formula, symmetry, theory, high-frequency relative permittivity, optical index n, optical birefringence, electronic zero-frequency reflectivity R(0), αe [Å³ per formula unit]
BiO2, Pnna, HSE06, 5.70, 2.39, 0.140, 0.168, 6.51
SrAs2O4, "C2, No. 5", HSE06, 3.07, 1.75, 0.132, 0.075, 12.0